DFT results

DFT (r2SCAN) run on cubic zinc sulfide (remark: doubtful: it includes the strain energy of another functional's geometry) finished: energy relative to the R3m (form 1) phase = -0.72 meV/atom